DFT results

The reaction Si-O + H2O → Si-OH + H-O of one molecule with one Si-O bond in amorphous HfSiO4 (at one 1.59 Å bond picked for a low transition state, with the attacked Si bonded to 4 O, and the leaving O to 1 Si and 1 Hf at an angle of 117° to the bond, with the molecule beside it, before it reacts) was studied in r²SCAN+rVV10 (remark: a learned potential made the glass; other bonds change too), where its q_Bader(attacked Si) equals 3.24 e, its Bader charge on the leaving O atom equals -1.46 e, its q_Bader(O of the molecule) equals -1.29 e and its QTAIM charge of the transferred H atom equals 0.67 e.
Within r²SCAN+rVV10//rev-vdW-DF2, the elementary step Al(CH3CH(CH2)CH3)Br2* → CH3CH(CH2)CH3* + AlBr2* on Al3Ta(110) with Al termination (remark: the same calculation in rev-vdW-DF2 missed its lab check; the top lies below the separated reactants or products) is found to have a transition-state energy relative to the adsorbed reactant of 0.53 eV and an ETS relative to the gas-phase reactant of -1.80 eV.